Calculated properties

the gas-phase dissociation WO2Cl2 → WO2Cl + Cl by PBE0-D3(BJ)//ωB97X-D3(BJ) (remark: not checked against measurements) → bond dissociation energy at 0 K 4.61 eV
the reaction CCO* → CO* + C* on Ru(10-15) by harmonic transition-state theory on rev-vdW-DF2 (remark: this method missed its lab check on barriers) → log10 of the forward rate constant in s⁻¹ (200 °C) 8.2, log10 of the forward rate constant in s⁻¹ (300 °C) 9.2, log10 of the forward rate constant in s⁻¹ (400 °C) 9.9, log10 of the backward rate constant in s⁻¹ (300 °C, per site at unit coverages) 4.7
amorphous HfO₂ film surface with an areal OH density of 6.7/nm², reaction O-H* + HfI4 → O-HfI3* + HI at a full inhibitor layer of aniline (bound by aniline + OH* → C6H6N* + H2O; 4.2 per nm²), less one molecule per cell,, 1.19 nm² cell, gas at 10 Pa by transition-state theory on ωB97M-V//r²SCAN+rVV10 (remark: not checked against measurements; one patch of a glass that a learned potential made; with estimated vibrations) → log10 of the rate constant of the reaction from the adsorbed state in s⁻¹ (250 °C) 6.7
low-density amorphous structure of InGaZnO₄ at 5.24 grams per cubic centimetre, In atom (with a share of the trapped electrons; neighbours O at 2.12, 2.27 and 2.35 Å; nearest metal Zn at 3.06 Å; 4.08 Å from the defect) at interstitial H (charge -1; as a hydroxyl; nearest metals Ga at 2.4 Å, Zn at 2.8 Å, In at 2.9 Å, Ga at 3.0 Å and Ga at 3.2 Å) by LAK on r²SCAN geometries (remark: such values missed their lab check, which had only other elements; a learned potential made the glass; it may ionize in a larger cell; metals trap two of the electrons, and in HSE06 such forms are almost never as stable as charge +1; includes a lasting rearrangement of the glass) → quadrupole coupling C_Q of ¹¹⁵In -314 MHz, field-gradient asymmetry η 0.63
AlN(101̄0) with all outermost Al and N atoms singly capped by F and H respectively, etch step *Al + *NH + HCl(g) + H2O(g) → *Al-Cl + *NH-H + H2O(g) (HCl splitting its H-Cl bond over Al and NH, with H2O as the proton's relay), 0.93 nm² cell by r²SCAN+rVV10 → zero-point correction to the activation barrier (from the adsorbed state) 0.10 eV, zero-point correction to the transition-state energy (relative to the separated reactants) 0.21 eV, zero-point correction to the co-adsorption energy of both molecules before reaction 0.11 eV, zero-point correction to the reaction energy (from the separated reactants to the separated products) 0.14 eV
H adatom on Cl-terminated Si(111) (one Cl per top-layer Si atom), coverage 0.87 per nm² by r²SCAN+rVV10 (remark: at best metastable, as a reacted form is lower in r2SCAN+rVV10; a bond of the surface opens; some Bader basins are ill defined) → net Bader charge on the adsorbate -0.67 e
gas-phase dissociation RhCp(CO)(py) → Rh(CO)(py) + Cp, py: pyridine by r²SCAN-D4//ωB97X-D3(BJ) (remark: not checked against measurements) → bond dissociation energy at 0 K 3.07 eV
gaseous RuCl2(CO), name: carbonyldichlororuthenium by binary-encounter-Bethe (BEB) theory on Hartree-Fock orbitals with an ωB97M-V threshold (remark: not checked against measurements; Hartree-Fock's electronic state may differ from DFT's) → total electron-impact ionization cross section at 70 eV 12.8 Å², total electron-impact ionization cross section at 100 eV 12.7 Å², total electron-impact ionization cross section at 200 eV 10.3 Å², total electron-impact ionization cross section at 500 eV 6.19 Å², total electron-impact ionization cross section at 1000 eV 3.79 Å²
MoO2 adsorbed on Si-terminated tetragonal MoSi2(112) by RPBE//rev-vdW-DF2 (remark: the same calculation in rev-vdW-DF2 missed its lab check) → adsorption energy (negative if bound) -5.01 eV, formation energy (against Mo(s), H2O(g) and H2(g)) -1.42 eV
sapphire (Al₂O₃), C-for-Al substitution complexed with an O monovacancy (C_Al–V_O), charge 0, spin 1/2, about C1 symmetry, nucleus: O with 1 C at 1.47 Å and 3 Al at 1.94 to 2.13 Å, 1.47 Å from the atom with the most spin by PBEsol on HSE06 geometries (remark: this charge is never the stable one) → isotropic ¹⁷O hyperfine coupling a -4.76 MHz, axial ¹⁷O hyperfine coupling b (A∥ = a + 2b) -8.38 MHz, quadrupole coupling eQVzz/h of ¹⁷O -8.28 MHz, net spin on the atom (in its Voronoi cell) 0.047 electrons
gas-phase dissociative electron attachment e⁻ + Mg(NH2)(NEtMe) → Mg(NEtMe)⁻ + NH2 by ωB97M-V//ωB97X-D3(BJ) (remark: not checked against measurements) → thermochemical threshold energy at 0 K 2.52 eV
Co(0001) (clean surface), surface Co atom (bonded to 9 Co, and to 2 C of the adsorbate; 0.2 Å above the adsorbate-free surface's top heavy atom) beside reacted EtI (split into C2H5 (on Co) and I (on Co)), coverage 1.19 per nm² by RPBE ΔSCF on r²SCAN+rVV10 geometries (remark: its lab check passed, but had no case like this; other products may be lower; about the mean of a spin-split line) → core-level Co 2p3/2 binding-energy shift (relative to the substrate's own line) -0.12 eV